Simulation summary

- CaZnSn in F-43m: PET-MAD-S 1.6 (machine-learned potential) E<sub>f</sub> -0.53 eV atom⁻¹
- Ag<sub>4</sub>Ni<sub>5</sub> in C2/m: r²SCAN E<sub>f</sub> 0.17 eV atom⁻¹
- Sr<sub>2</sub>Pd<sub>3</sub>ZnAlGa<sub>3</sub> in Cm: PET-OMat-S (machine-learned potential) E<sub>f</sub> -0.62 eV atom⁻¹
- Ti<sub>3</sub>ZnAl in Cmcm: vdW-DF-cx (remark: doubtful: it includes the strain energy of another functional's geometry) E<sub>f</sub> -0.26 eV atom⁻¹
- VSn<sub>2</sub>PtS<sub>8</sub> in Cm, nanosheet, 1 layer: r2SCAN+D3(BJ) E<sub>f</sub> -0.58 eV atom⁻¹
- Pt2InGa3 in Pn-3m: PET-OMat-S (machine-learned potential) E<sub>f</sub> -0.50 eV atom⁻¹
- MnGaGe in I4/mmm: MACE-MPA-0 (machine-learned potential) E<sub>f</sub> -0.16 eV atom⁻¹
- Ba<sub>3</sub>IrO<sub>6</sub> in C2/m: PBEsol E<sub>f</sub> -2.10 eV atom⁻¹
- Sr2Ca4La in P3m1: PBEsol E<sub>f</sub> 0.06 eV atom⁻¹
- Zr<sub>4</sub>IrGa in I422: PBEsol E<sub>f</sub> -0.56 eV atom⁻¹
- ScSbSe<sub>2</sub>Te in Cm, nanosheet, 1 layer: rVV10 E<sub>f</sub> -0.80 eV atom⁻¹
- YSc<sub>4</sub>Pd<sub>5</sub> in P4/mmm: HSE06 (remark: doubtful: it includes the strain energy of another functional's geometry) E<sub>f</sub> -1.04 eV atom⁻¹
- ZrIn<sub>2</sub>Al in I4/mmm: SCAN+rVV10 (remark: doubtful: it includes the strain energy of another functional's geometry) E<sub>f</sub> -0.41 eV atom⁻¹
- ordered HfS<sub>1.4</sub>Se<sub>0.6</sub> in Cm: rVV10 E<sub>f</sub> -1.57 eV atom⁻¹
- TiTa<sub>5</sub>Ge<sub>3</sub> in R3: HSE06 E<sub>f</sub> -0.01 eV atom⁻¹
- In4S2Se3Te in Pm, sheet, 1 layer: r2SCAN+D4 E<sub>f</sub> -0.61 eV atom⁻¹
- Y<sub>3</sub>Sn<sub>3</sub>Ge in Cmcm: PBEsol E<sub>f</sub> -0.76 eV atom⁻¹
- Ni<sub>2</sub>HfGe<sub>2</sub> in I4/mmm: PBEsol E<sub>f</sub> -0.54 eV atom⁻¹
- CdZnHg<sub>2</sub>STe<sub>3</sub> in Amm2: BEEF-vdW E<sub>f</sub> -0.27 eV atom⁻¹
- Sc<sub>3</sub>HfCu<sub>2</sub> in P4mm: HSE06 (remark: doubtful: it includes the strain energy of another functional's geometry) E<sub>f</sub> -0.09 eV atom⁻¹
- cobalt chromate in Cmcm: PBEsol E<sub>f</sub> -1.52 eV atom⁻¹
- ZrOs<sub>3</sub>B<sub>2</sub> in P6/mmm: PBEsol E<sub>f</sub> -0.34 eV atom⁻¹
- MnPt<sub>3</sub>Cu in Cmcm: r2SCAN+rVV10 (remark: not the ground state; doubtful: it includes the strain energy of another functional's geometry) E<sub>f</sub> -0.39 eV atom⁻¹
- CrB-type ScGa: r2SCAN+SOC E<sub>f</sub> -0.70 eV atom⁻¹
- LaHg<sub>2</sub> in P6/mmm: rev-vdW-DF2 (remark: doubtful: it includes the strain energy of another functional's geometry) E<sub>f</sub> -0.52 eV atom⁻¹
- TaNbAgS4 in P3m1, sheet, 1 layer: r2SCAN+D3(BJ)-ATM E<sub>f</sub> -1.08 eV atom⁻¹
- BaScSi in P4/nmm: PET-OMat-S (machine-learned potential) E<sub>f</sub> -0.47 eV atom⁻¹
- Ti4TaAl5 in P4/mmm: MACE-MPA-0 (machine-learned potential) E<sub>f</sub> -0.37 eV atom⁻¹
- ordered Rb<sub>0.5</sub>Li<sub>0.5</sub>Br in Immm: MACE-MPA-0+D3(BJ) (machine-learned potential) E<sub>f</sub> -1.90 eV atom⁻¹
- Ca<sub>2</sub>AgGaN in P2<sub>1</sub>/m: BEEF-vdW (remark: doubtful: it includes the strain energy of another functional's geometry) E<sub>f</sub> -0.54 eV atom⁻¹
- BeNaAgSiSe<sub>4</sub> in I-4: PBEsol E<sub>f</sub> -0.56 eV atom⁻¹
- HfRhSi in Pnma: LDA (remark: doubtful: it includes the strain energy of another functional's geometry) E<sub>f</sub> -1.11 eV atom⁻¹